First-principles data

## InAl2P2As [P3m1]
TPSS results
remark: doubtful: it includes the strain energy of another functional's geometry
E_f: -0.42 eV atom⁻¹

## YPb2 [Cmcm]
AM05 results
remark: doubtful: it includes the strain energy of another functional's geometry
E_f: -0.43 eV atom⁻¹
observed: YPb2 (phase not stated): formation enthalpy -111.7 kJ/mol (direct isoperibol calorimetry)

## Sn3GeSi2 [C222_1]
DFT (r2SCAN) results
E_f: 0.11 eV atom⁻¹

## KLiSn4Cl10 [I422]
DFT (PBEsol) results
E_f: -1.25 eV atom⁻¹

## BaHfTa2O8 [P-3m1]
vdW-DF-C09 results
E_f: -3.20 eV atom⁻¹

## CO2 [P42/mnm]
SevenNet-0+D3(BJ) (machine-learned potential) results
remark: doubtful: it relaxed to a cell whose proportions differ from the given one's by over 8%
E_f: -1.35 eV atom⁻¹

## Hg2MgSeTe2 [P3m1]
MS2 results
remark: doubtful: it includes the strain energy of another functional's geometry
E_f: -0.51 eV atom⁻¹

## LaZnSi2 [P2_1/m]
optB88-vdW results
remark: doubtful: it includes the strain energy of another functional's geometry
E_f: -0.44 eV atom⁻¹